Compound	Symmetry	System	Theory	Remark	Result
NaSrLaBr6	P3	-	DFT (PBEsol)	doubtful	harmonic average of the effective mass of holes over crystal directions 0.908 m₀
MgCu2SiSSe3	Cm	-1.6% biaxial strain parallel to (001)	DFT (PBEsol)	-	harmonic average of the effective mass of holes over crystal directions 0.383 m₀; strain energy 2.700 meV per atom; average in-plane stress (tensile positive) -1.312 GPa
tetragonal CaWO4	-	-	SCAN	doubtful	harmonic average of the effective mass of holes over crystal directions 2.141 m₀
CuYS2	P-4m2	-	DFT (PBEsol)	-	harmonic average of the effective mass of holes over crystal directions 1.464 m₀; optical transition energy (median) 4.160 eV
Li2SnTe3	Imm2	-	DFT (LDA)	-	harmonic average of the effective mass of holes over crystal directions 0.829 m₀
LiLuRhSb	F-43m	-	DFT (r2SCAN)	-	harmonic average of the effective mass of holes over crystal directions 0.235 m₀; arithmetic mean of the Voigt and Reuss shear moduli 57.01 GPa; Young's modulus (Voigt–Reuss–Hill average) 145.9 GPa; C11 160.7 GPa; C12 85.17 GPa
MnTiF6	P-1	-2% biaxial strain parallel to (010)	BLYP	doubtful	harmonic average of the effective mass of holes over crystal directions 1.786 m₀
Mg4Zn4S7Se	P3m1	-	TASK	-	harmonic average of the effective mass of holes over crystal directions 0.783 m₀
InGaAlTe3	Cm	+1.6% biaxial strain parallel to (001)	r2SCAN+D3(BJ)	-	harmonic average of the effective mass of holes over crystal directions 0.714 m₀; strain energy 2.624 meV per atom; average in-plane stress (tensile positive) 0.797 GPa
epsilon-Bi2O3	-	-3.6% biaxial strain parallel to (001), zero out-of-plane strain	DFT (r2SCAN)	-	harmonic average of the effective mass of holes over crystal directions 0.719 m₀; strain energy 17.64 meV per atom; average in-plane stress (tensile positive) -4.313 GPa
CsScH2P2O8	P21/c	-	HSEsol+SOC	doubtful	harmonic average of the effective mass of holes over crystal directions 2.690 m₀
NiSeO3	Pnma	-3% biaxial strain parallel to (001)	DFT (PBEsol)	not the ground state; doubtful	harmonic average of the effective mass of holes over crystal directions 1.709 m₀